formula, case, method, remark, "infrared intensity (per cell, field normal to the surface) [km/mol]"
otherwise H-covered Si(001)-2×1, "band of the symmetric As-H stretch of AsH2 bonded to Ge (one mode per cell) at the reacting site after the step AsH3(g) → AsH2* + H* (at the two atoms of one dimer (bare Ge and bare Ge)), 2.4 nm² cell", PBEsol, not checked against measurements; the product may have lower forms, 0.1
"Ru(0001), with a quarter layer of O in hcp hollows (2×2)", "band of the Al-C stretch of CH3 bonded to Al (mixed with the rock of CH3 bonded to Al; one mode per cell) at the reacting site after the step AlMe3 → AlMe2* + Me*, 1.0 nm² cell", r²SCAN+rVV10, not checked against measurements; the product may have lower forms, 8.1
"hydroxylated α-cristobalite SiO2(101) (single silanols, 4.9 OH/nm²)", "band of the symmetric N-C stretch of CH3 bonded to N (one mode per cell) at the reacting site before the step O-Hf(C5H5)(NMe2)(OH)* + H2O → O-Hf(C5H5)(OH)2* + HNMe2 (earlier: HfCp(NMe2)3 binds at O-H and loses NMe2 as HNMe2, then H2O replaces the grafted group's NMe2 with OH, releasing HNMe2), 1.6 nm² cell", r²SCAN+rVV10, not checked against measurements, 74
bare (0001) facet of β-phase Si3N4, "band of the rock of CH3 bonded to C (mixed with the rock of CH2 bonded to C and N; the 3rd highest in wavenumber of 3 such; one mode per cell) at the reacting site after the step Hf(NEtMe)4 → Hf(NEtMe)3* + NEtMe*, 1.5 nm² cell", PBEsol, not checked against measurements; the product may have lower forms, 0.1
a-InGaZnO4 surface at a coverage of 6.9 OH/nm², "band of the antisymmetric C-H stretch of CH3 bonded to C (4 modes per cell) at the reacting site before the step O-AlMe(OiPr)* + H2O → O-Al(OH)(OiPr)* + CH4 (earlier: AlMe2(OiPr) monomer binds at O-H and loses Me as CH4), 1.2 nm² cell", r²SCAN+rVV10, "not checked against measurements; one small patch, and a learned potential made the glass", 11
hydroxylated α-Al2O3(0001) (15.3 bridging OH/nm²), "band of the bend of OH bonded to two Al (mixed with the Al-O stretch of OH bonded to two Al; the 3rd highest in wavenumber of 3 such; one mode per cell) at the reacting site after the step Ru(chd)(CO)3 → Ru(chd)(CO)2* + CO (chd = 1,3-cyclohexadiene), 1.4 nm² cell", PBEsol, "not checked against measurements; the product may have lower forms; less sure, as it couples to atoms that were held", 11
Ge(100)-(2×1) surface made up of H–Ge–Ge–SH dimers with all SH groups on one side of the row, "band of the Ge-S stretch of SH bonded to Ge (2 modes per cell) at the reacting site before the step S-H* + SiMe3(NMe2) → S-SiMe3* + HNMe2, 1.3 nm² cell", r²SCAN+rVV10, not checked against measurements, 11
"La2O3(0001) (hexagonal, hydroxylated, 10.0 OH/nm²)", "band of the bend of OH bonded to three La (one mode per cell) at the reacting site after the step O-H* + SiMe3(NMe2) → O-SiMe3* + HNMe2, 1.2 nm² cell", PBEsol, not checked against measurements; one of several forms of this termination; the product may have lower forms, 3.4